DFT results

[HSEsol] Ca5PdAu4, slab cut parallel to the (110) plane, about 8 Å thick, with silver in place of the outermost gold: electron work function = 3.01 eV
[MACE-MPA-0 (machine-learned potential)] HfZrSn (space group Pnma), (0 0 1) slab, 13.6 Å thick: surface energy γ = 1.57 J/m^2
[r²SCAN+SOC] BaPd2Ag4 (space group I4/mmm), (1 0 0) slab, 7.0 Å thick: computed bandgap energy = 0.00 eV
[PBEsol] ScPt12Sn3 (space group P4/mmm), neutral Pt vacancy (site 5 of 5), 32-atom cell, from the pure elements: formation enthalpy = 0.72 eV
[HSE06] Zr8NO2, slab cut parallel to the (10-10) plane, approximately 12 Å thick, indexed in the ordered unit cell, with Se on the outermost O sites: electron work function = 3.34 eV
[HSE06] Cd3Hg2Zn3S8 (space group P3m1), neutral Cd-on-Zn antisite (site 3 of 3), 48-atom cell: computed widest DOS gap near the Fermi level E_F = 1.587 eV, computed highest occupied to lowest unoccupied eigenvalue gap = 1.587 eV
[PBEsol] NbWSi2C4 (space group P3m1), (11-20) surface, 4.7 Å film: surface energy γ = 2.17 J/m^2
[PBEsol] Pt13Ag3 (space group P-6m2), Au substituting for Pt (next to 2 Ag and 10 Pt), 1 in 26: average DOS within approximately ±0.4 eV of the Fermi level = 1.069 states/eV per atom